Calculated properties

* Rh at the Σ19 (116)[1-10] symmetric tilt grain boundary in bcc Mo, substituting for Mo 1.6 Å from the boundary plane, one solute atom per 0.61 nm²: r²SCAN (remark: this method missed its lab check) segregation energy from a substitutional site in bulk Mo (negative if bound) -0.83 eV